First-principles data

Q: What does r2SCAN+rVV10//rev-vdW-DF2 give for the reaction AlH3(N(CH3)3)* → AlH2(N(CH3)3)* + H* on Al/Ni-terminated NiAl(110) precovered with 1.8 (Cp) per nm² (1.64 nm² surface supercell) (remark: the same calculation in rev-vdW-DF2 missed its lab check on clean surfaces' barriers; the clean surface's cell may differ in width)?
A: The transition-state energy relative to that on the clean surface, both referenced to the gas phase is 0.28 eV.

Q: What does HSE06 give for interstitial H near the interfaces of ZrO2 on an interfacial SiO2 layer on Si(001) (1.7 Å into the amorphous SiO2 from interface 1, the upper (001) face of Si against SiO2, bonded to 1 O at charge +1, bonded to 1 Si at charge -1) (remark: one site in one model)?
A: The integrated spin density in charge state +1 is 0.00 Bohr magnetons, the shortest bond length of the H atom, to O, charge state +1 is 0.994 Å and the IAO charge of the H atom, charge state +1 is 0.39 e.

Q: What does unimolecular rate theory on ωB97M(2)//PBE0-D3(BJ) give for gaseous SiH3OCH(CH3)2 (10 Pa in 100 Pa of N2) (remark: the same calculation in ωB97M-V missed its lab check on main-group rates)?
A: The log10(k_tot/s⁻¹) for one-step unimolecular decomposition at 100 °C is -22.0, the log10(k_tot/s⁻¹) for one-step unimolecular decomposition at 200 °C is -14.5, the log10(k_tot/s⁻¹) for one-step unimolecular decomposition at 300 °C is -9.6, the log10(k_tot/s⁻¹) for one-step unimolecular decomposition at 400 °C is -6.1 and the decomposition temperature at a total one-step unimolecular rate of 0.01 s⁻¹ is 570 °C.

Q: What does ωB97M-V//r2SCAN+rVV10 give for the reaction In(OCH3)* + F* + Si(CH3)3(OCH3)(g) → In(OCH3)2* + SiF(CH3)3(g) at a top In atom (originally bonded to 6 F) on InF3(01-12) (surface unit cell of 1.17 nm²) (remark: not checked against measurements)?
A: The ligand uptake energy (negative = exothermic) is -0.33 eV.

Task: estimate the a collision-limit estimate on PBE0-D3(BJ) result for the gas-phase reaction Bi(NCO)3 → Bi(NCO)2 + NCO (remark: not checked against measurements).
Answer: upper limit of log10 k∞ (k∞ in s⁻¹) at 200 °C -13.2, upper limit of log10 k∞ (k∞ in s⁻¹) at 300 °C -7.6 and upper limit of log10 k∞ (k∞ in s⁻¹) at 400 °C -3.6

Q: What does r2SCAN ΔSCF on HSE06 geometries give for an O atom (bonded to 1 Si at 1.59 Å and 1 Hf at 1.95 Å with an angle of 122°; 1.0 Å into the amorphous HfO2 from the SiO2/HfO2 interface nearest the channel's lower face) in a stack of Al-doped HfO2/SiO2/Si(001) (remark: atoms' shifts narrowly missed their lab check; one small model of the interface; includes this model's interface dipole)?
A: The O 1s CLS (ref. mean BE inside a-SiO2 on the upper channel surface) is -0.62 eV.

Q: What does r²SCAN give for a phosphorus–hydrogen defect pair (P_Si–H_i) in sinoite (Si2N2O) (charge 0, C1 symmetry, local vibrational mode: the 4th highest of 4, mainly a stretch of N-P, in a phonon gap) (remark: its lab check passed, but had no case like this)?
A: The ν_harm is 846 cm-1.

Task: estimate the GGA-PBEsol result for oxygen atom occupying an interstitial hole at the Σ3 (111)[1-10] symmetric tilt CSL boundary in CsCl-structure RuAl (solute coverage of one atom per 0.62 nm²) (remark: not checked against measurements; the fracture surfaces are metastable).
Answer: Rice-Wang change in cleavage work per impurity atom (negative when embrittling), impurity at its minimum-energy site on either cleaved surface -1.24 eV